Computed values

crystal; space group; method; bulk modulus [GPa]; observed
AgNO₃; No. 161; r2SCAN+rVV10; 41; AgNO3 (Pbca): bulk modulus 28.8 GPa
Mg2HgS3; Fdd2; DFT (r2SCAN); 59; -